Computed values

amorphous SiO2 on amorphous InGaZnO4 (model 2), O vacancy with added N (charge +1; 1.6 Å into the amorphous SiO2 from the interface; nearest its centre are N at 0.0 Å, O at 1.5 Å and Si at 1.7 Å) in a stack | PBEsol on HSE06 geometries (remark: atoms' shifts narrowly missed their lab check; one small model of the interface) | defect-induced O 1s XPS binding energy shift in the initial-state approximation for the one atom of the higher-valued of 2 types located 2.7 Å from the center of the defect 0.91 eV | defect-induced Si 2p BE shift in the initial-state approximation (one atom, 2.7 Å from the defect center) 1.21 eV | defect-induced O 1s BE shift in the initial-state approximation (one atom, 2.9 Å from the defect center) 0.86 eV | defect-induced O 1s BE shift in the initial-state approximation (one atom, 3.0 Å from the defect center) 0.50 eV | defect-induced O 1s BE shift in the initial-state approximation (one atom, 3.1 Å from the defect center) 0.24 eV | defect-induced Si 2p BE shift in the initial-state approximation (one atom, 3.3 Å from the defect center) 0.46 eV
(111)Si/SiO2 structure, interstitial H (charge +1; 1.4 Å into the amorphous SiO2 from the interface; nearest its centre are H at 0.0 Å, O at 1.0 Å and O at 1.8 Å) in a stack | PBEsol on HSE06 geometries (remark: atoms' shifts narrowly missed their lab check; one small model of the interface) | defect-induced O 1s BE shift in the initial-state approximation (one atom, 3.6 Å from the defect center) 0.40 eV | initial-state contribution to the defect-induced Si 2p binding-energy shift ΔEB of an individual atom 3.7 Å from the defect center (algebraically lower of 2 distinct shifts at that distance) 0.42 eV | defect-induced Si 2p XPS binding energy shift in the initial-state approximation for the one atom of the higher-valued of 2 types located 3.7 Å from the center of the defect 0.54 eV
metal-insulator-metal stack (amorphous Al2O3, W(110) electrodes, O excess of 6.2 atoms/nm²), F on O's site (1.8 Å into the amorphous Al2O3 from the electrode's outer plane; nearest its centre are F at 0.0 Å, Al at 1.8 Å and W at 2.1 Å) in a stack | PBEsol on r2SCAN geometries (remark: atoms' shifts narrowly missed their lab check; one small model of the interface; the stack has a lower, rebuilt form; includes a wider rearrangement of the stack; atoms move off their sites) | initial-state contribution to the defect-induced O 1s binding-energy shift ΔEB of an individual atom 2.7 Å from the defect center (algebraically lower of 2 distinct shifts at that distance) -0.10 eV | defect-induced O 1s XPS binding energy shift in the initial-state approximation for the one atom of the higher-valued of 2 types located 2.7 Å from the center of the defect 0.47 eV | defect-induced O 1s BE shift in the initial-state approximation (one atom, 2.8 Å from the defect center) 0.02 eV | defect-induced Al 2p BE shift in the initial-state approximation (one atom, 2.9 Å from the defect center) -0.13 eV | defect-induced W 4f BE shift in the initial-state approximation (one atom, 3.0 Å from the defect center) 0.07 eV | defect-induced W 4f BE shift in the initial-state approximation (one atom, 3.1 Å from the defect center) 0.00 eV
a-Al2O3/a-In3GaZn2O8 stack, O vacancy (charge 0; 6.8 Å into the amorphous In3GaZn2O8 from the interface; nearest its centre are O at 1.5 Å, Zn at 1.6 Å and Zn at 2.0 Å) in a stack | PBEsol on HSE06 geometries (remark: atoms' shifts narrowly missed their lab check; one small model of the interface; includes a wider rearrangement of the stack; atoms move off their sites) | initial-state contribution to the defect-induced O 1s binding-energy shift ΔEB of an individual atom 3.0 Å from the defect center (algebraically lower of 2 distinct shifts at that distance) -0.52 eV | defect-induced O 1s XPS binding energy shift in the initial-state approximation for the one atom of the higher-valued of 2 types located 3.0 Å from the center of the defect -0.09 eV | defect-induced O 1s BE shift in the initial-state approximation (one atom, 3.1 Å from the defect center) -0.09 eV | defect-induced In 3d BE shift in the initial-state approximation (one atom, 3.2 Å from the defect center) 0.06 eV | initial-state contribution to the defect-induced O 1s binding-energy shift ΔEB of an individual atom 3.3 Å from the defect center (algebraically lower of 2 distinct shifts at that distance) -0.12 eV | defect-induced O 1s XPS binding energy shift in the initial-state approximation for the one atom of the higher-valued of 2 types located 3.3 Å from the center of the defect 0.14 eV
a-HfO2/a-InGa3Zn2O8 stack, O vacancy with added 2 F (charge +2; 1.5 Å into the amorphous HfO2 from the interface; nearest its centre are F at 0.9 Å, F at 1.8 Å and Hf at 1.9 Å) in a stack | PBEsol on HSE06 geometries (remark: atoms' shifts narrowly missed their lab check; one small model of the interface; includes a wider rearrangement of the stack) | initial-state ΔBE(O 1s) due to the defect (single atom, 3rd highest ΔBE of 3 site types 3.2 Å from defect center) 0.12 eV | initial-state ΔBE(O 1s) due to the defect (single atom, 2nd highest ΔBE of 3 site types 3.2 Å from defect center) 0.18 eV | initial-state O 1s core-electron binding energy shift (ΔCEBE) induced by the defect on one atom lying 3.2 Å from its centre, the highest in value of 3 classes at that radius 0.53 eV | defect-induced Hf 4f BE shift in the initial-state approximation (one atom, 3.2 Å from the defect center) 0.45 eV | defect-induced O 1s BE shift in the initial-state approximation (one atom, 3.6 Å from the defect center) 2.97 eV | defect-induced O 1s BE shift in the initial-state approximation (one atom, 3.8 Å from the defect center) 0.05 eV
monoclinic HfO2(001) film on an amorphous SiO2 substrate, interstitial H (charge -1; 0.5 Å into the amorphous SiO2 from the interface; nearest its centre are H at 0.0 Å, Si at 1.5 Å and Hf at 2.1 Å) in a stack | PBEsol on HSE06 geometries (remark: atoms' shifts narrowly missed their lab check; one small model of the interface) | defect-induced O 1s XPS binding energy shift in the initial-state approximation for the one atom of the higher-valued of 2 types located 2.6 Å from the center of the defect -0.22 eV | defect-induced Si 2p BE shift in the initial-state approximation (one atom, 2.7 Å from the defect center) -0.71 eV | defect-induced O 1s BE shift in the initial-state approximation (one atom, 2.7 Å from the defect center) -0.24 eV | defect-induced O 1s BE shift in the initial-state approximation (one atom, 2.8 Å from the defect center) -0.38 eV | defect-induced Si 2p BE shift in the initial-state approximation (one atom, 2.9 Å from the defect center) -0.27 eV | defect-induced O 1s BE shift in the initial-state approximation (one atom, 2.9 Å from the defect center) -0.71 eV
a-Hf0.5Zr0.5O2/a-SiO2 stack, interstitial H (charge -2; spin moment 1 μB; 4.5 Å into the amorphous Hf0.5Zr0.5O2 from the interface; nearest its centre are H at 0.0 Å, Zr at 1.9 Å and Hf at 2.2 Å) in a stack | PBEsol on HSE06 geometries (remark: atoms' shifts narrowly missed their lab check; one small model of the interface; includes a wider rearrangement of the stack) | defect-induced O 1s BE shift in the initial-state approximation (one atom, 3.0 Å from the defect center) -0.27 eV | defect-induced O 1s BE shift in the initial-state approximation (one atom, 3.1 Å from the defect center) -0.10 eV | defect-induced initial-state O 1s binding-energy shift averaged over 2 atoms 3.3 Å from the defect center (lower-valued of 2 site types at that distance) -0.24 eV | defect-induced O 1s XPS binding energy shift in the initial-state approximation for the one atom of the higher-valued of 2 types located 3.3 Å from the center of the defect 0.11 eV | initial-state contribution to the defect-induced O 1s binding-energy shift ΔEB of an individual atom 3.5 Å from the defect center (algebraically lower of 2 distinct shifts at that distance) -0.60 eV | defect-induced O 1s XPS binding energy shift in the initial-state approximation for the one atom of the higher-valued of 2 types located 3.5 Å from the center of the defect -0.33 eV